## an O vacancy with 2 La in place of 2 Hf beside it near the interface of amorphous HfO2 on amorphous SiO2, 2.7 Å into the amorphous HfO2 from interface 1
DFT-r2SCAN results
remark: one site in one model; the glass itself may hold the carrier; includes a wider rearrangement of the stack; the same calculation in HSE06 missed its lab check
E<sub>t</sub> − E<sub>v</sub> (0/-1), a-HfO<sub>2</sub>: 4.09 eV

## interstitial O near the interface of amorphous HfO2 on amorphous Al2O3, 0.3 Å into the amorphous Al2O3 from interface 2, bonded to 2 Al + 1 Hf at charge 0, bonded to 2 Al + 1 Hf at charge -2
DFT-r2SCAN results
remark: one site in one model; a metastable level in HSE06; includes a wider rearrangement of the stack; the defect moves or rebonds away from this site; not converged with the cell's size; the same calculation in HSE06 missed its lab check
E<sub>t</sub> − E<sub>v</sub> (-1/-2), a-HfO<sub>2</sub>: 0.79 eV